Simulation summary

| formula | space group | system | functional | remark | result |
|---|---|---|---|---|---|
| Ca<sub>2</sub>HgBr<sub>6</sub> | No. 12 | neutral vacant Ca site, 27 atoms/cell | r2SCAN+D3(BJ) | - | net spin moment of the cell 2 μB; largest spin moment on one atom 0.404 μB |
| SiO<sub>2</sub> | No. 141 | O-site N (site 1 of 3), x_N = 6.25% | vdW-DF-C09 | - | net spin moment of the cell 1 μB; largest spin moment on one atom 0.698 μB |
| wurtzite-stannite Cu<sub>2</sub>CdSiS<sub>4</sub> | - | Cd-site Cr, 1/4 substitution | GGA-PBEsol | - | net spin moment of the cell 4 μB; largest spin moment on one atom 3.316 μB |
| NiTa2O6 | P42/mnm | Mn substituting for Ni, 1 in 4 | AM05 | doubtful: the moment doesn't fit the electron count, so bands are partly filled on this k-mesh | net spin moment of the cell 10.81 μB; largest spin moment on one atom 4.345 μB |
| layered LiNbO<sub>2</sub> | - | Li-site Mn, x_Mn = 12.5% | PBEsol+SOC | - | net spin moment of the cell 4.005 μB; largest spin moment on one atom 4.102 μB; largest orbital moment on one atom, in size 0.046 μB |
| U<sub>2</sub>Co<sub>3</sub>Si | No. 194 | Co-site Ni, x_Ni = 16.7% | BEEF-vdW | doubtful | net spin moment of the cell 4.692 μB; largest spin moment on one atom 1.392 μB |
| CdAl<sub>2</sub>SnO<sub>6</sub> | No. 146 | Cd-site Na, 1/7 substitution | GGA-PBEsol | doubtful | net spin moment of the cell 0.343 μB; largest spin moment on one atom 0.014 μB |
| FeAsO<sub>4</sub> | No. 31 | Fe-site Sn, 1/4 substitution | r²SCAN | not the ground state | net spin moment of the cell 14 μB; largest spin moment on one atom 4.031 μB |
| NaRhSe<sub>2</sub> | No. 166 | Rh-site Ni, 1/7 substitution | DFT-LDA | - | net spin moment of the cell 0.998 μB; largest spin moment on one atom 0.491 μB |
| Na<sub>3</sub>Sr<sub>2</sub>CaSb<sub>2</sub>Bi | No. 38 | neutral vacant Bi site, 36 atoms/cell | B3LYP | - | net spin moment of the cell 1 μB; largest spin moment on one atom 0.077 μB |
| h-WO<sub>3</sub> | No. 191 | W-site Hf, x_Hf = 16.7% | WC | doubtful: the moment doesn't fit the electron count, so bands are partly filled on this k-mesh | net spin moment of the cell 0.877 μB; largest spin moment on one atom 0.057 μB |
| Sr<sub>2</sub>CN<sub>2</sub>F<sub>2</sub> | No. 164 | F-site O, 1/8 substitution | DFT-LDA | - | net spin moment of the cell 1 μB; largest spin moment on one atom 0.251 μB |
| CaSnN2 | I-42d | C substituting for N, 1 in 16 | SCAN+rVV10 | - | net spin moment of the cell 1 μB; largest spin moment on one atom 0.367 μB |
| CaMgSbI | - | Ca-site Ag in a sheet, 1/8 substitution | DFT-LDA | doubtful | net spin moment of the cell 0.031 μB; largest spin moment on one atom 0.002 μB |
| alpha-TeVO<sub>4</sub> | - | vanadium-site Ta, 1/8 substitution | GGA-PBEsol | - | net spin moment of the cell 8 μB; largest spin moment on one atom 1.111 μB |
| scheelite-type SrMoO<sub>4</sub> | No. 88 | Mo-site Sc, 1/4 substitution | GGA-PBEsol | doubtful: it relaxed to a cell whose proportions differ from the given one's by over 8% | net spin moment of the cell 3 μB; largest spin moment on one atom 0.502 μB |
| Sr<sub>4</sub>SSe<sub>3</sub> | No. 13 | neutral vacant Sr site (next to 1 S and 5 Se), 32 atoms/cell | GGA-PBEsol | doubtful: the moment doesn't fit the electron count, so bands are partly filled on this k-mesh | net spin moment of the cell 1.453 μB; largest spin moment on one atom 0.202 μB |
| Cd<sub>2</sub>SnGeP<sub>4</sub> | No. 82 | Sn-site Bi, 1/4 substitution | HSE | doubtful | net spin moment of the cell 0.500 μB; largest spin moment on one atom 0.053 μB |
| Cu<sub>4</sub>Ga<sub>3</sub>AlO<sub>8</sub> | No. 164 | O-site N (site 1 of 4), x_N = 3.12% | GGA-PBEsol | - | net spin moment of the cell 1 μB; largest spin moment on one atom 0.144 μB |
| CaAl2B2O7 | R32 | Zn substituting for Al, 1 in 8 | vdW-DF-cx | - | net spin moment of the cell 1 μB; largest spin moment on one atom 0.416 μB |
| Rb<sub>2</sub>CoS<sub>2</sub> | No. 72 | S-site P, x_P = 12.5% | HSE | not the ground state | net spin moment of the cell 11 μB; largest spin moment on one atom 2.466 μB |
| MgHf<sub>2</sub>O<sub>5</sub> | No. 36 | neutral interstitial H, 32 atoms/cell | GGA-PBEsol | - | net spin moment of the cell 1 μB; largest spin moment on one atom 0.090 μB |
| SiS<sub>2</sub> | No. 14 | Si-site In, x_In = 25% | DFT-LDA | - | net spin moment of the cell 1 μB; largest spin moment on one atom 0.237 μB |
| LuVO4 | C2/c | Ru substituting for Lu, 1 in 4 | vdW-DF-cx | - | net spin moment of the cell 1 μB; largest spin moment on one atom 0.781 μB |
| Sn2O3 | - | Sb substituting for Sn (6-fold site) in a sheet, 1 in 12 | r²SCAN | - | net spin moment of the cell 1 μB; largest spin moment on one atom 0.178 μB |
| Pb<sub>6</sub>CdTe<sub>7</sub> | No. 139 | neutral vacant Pb site (site 3 of 3), 28 atoms/cell | GGA-PBEsol | doubtful: the moment doesn't fit the electron count, so bands are partly filled on this k-mesh | net spin moment of the cell 0.860 μB; largest spin moment on one atom 0.227 μB |
| FeTa<sub>2</sub>O<sub>6</sub> | No. 12 | neutral vacant O site (next to 1 Ta), 36 atoms/cell | MS-PBEl | doubtful | net spin moment of the cell 14 μB; largest spin moment on one atom 3.593 μB |
| pyrite-type MgO<sub>2</sub> | - | O-site B, 1/32 substitution | rSCAN | - | net spin moment of the cell 1 μB; largest spin moment on one atom 0.137 μB |
| antifluorite Mg<sub>2</sub>Ge | No. 225 | Mg-site Zr, 1/16 substitution | AM05 | doubtful: the moment doesn't fit the electron count, so bands are partly filled on this k-mesh | net spin moment of the cell 1.414 μB; largest spin moment on one atom 0.353 μB |
| CaTiGeO5 | C2/c | Bi substituting for Ge, 1 in 4 | r²SCAN | - | net spin moment of the cell 1 μB; largest spin moment on one atom 0.282 μB |
| RbH<sub>2</sub>SeI | No. 51 | I-site S, 1/8 substitution | r²SCAN | - | net spin moment of the cell 1 μB; largest spin moment on one atom 0.114 μB |
| tetragonal NdVO<sub>4</sub> | - | vanadium-site P, 1/6 substitution | HSE | - | net spin moment of the cell 18 μB; largest spin moment on one atom 2.900 μB |